Computed values

## a-SiO2-coated a-InGaZnO4, O vacancy with 2 N in place of 2 O beside it (charge +5; spin moment 1 μB; 1.4 Å into the amorphous InGaZnO4 from the interface; nearest its centre are O at 1.6 Å, O at 2.1 Å and N at 2.1 Å) in a stack
PBEsol on HSE06 geometries results
remark: atoms' shifts narrowly missed their lab check; one small model of the interface; includes a wider rearrangement of the stack; an unsure alignment; atoms move off their sites; the defect has rebonded away from its first site
defect-induced initial-state In 3d core-level shift for one atom 3.8 Å from the defect center: -0.09 eV
defect-induced initial-state Ga 2p core-level shift for one atom 3.9 Å from the defect center: 0.63 eV
defect-induced initial-state O 1s core-level shift for one atom 3.9 Å from the defect center: 0.39 eV
defect-induced initial-state Zn 2p core-level shift for one atom 4.3 Å from the defect center: 0.70 eV
defect-induced initial-state O 1s core-level shift for one atom 4.4 Å from the defect center: -0.18 eV
defect-induced initial-state O 1s core-level shift for one atom 4.5 Å from the defect center: 0.86 eV

## amorphous Al2O3 on amorphous InGaZn4O7, interstitial O (charge -2; 0.6 Å into the amorphous Al2O3 from the interface; nearest its centre are O at 0.0 Å, Al at 1.8 Å and Al at 1.9 Å) in a stack
PBEsol on HSE06 geometries results
remark: atoms' shifts narrowly missed their lab check; one small model of the interface; includes a wider rearrangement of the stack
defect-induced initial-state In 3d core-level shift for one atom 2.9 Å from the defect center: -0.57 eV
initial-state contribution to the defect-induced O 1s binding-energy shift ΔEB of an individual atom 3.0 Å from the defect center (algebraically lower of 2 distinct shifts at that distance): -0.86 eV
initial-state contribution to the defect-induced O 1s binding-energy shift ΔEB of an individual atom 3.0 Å from the defect center (algebraically higher of 2 distinct shifts at that distance): -0.54 eV
defect-induced initial-state Zn 2p core-level shift for one atom 3.1 Å from the defect center: -0.41 eV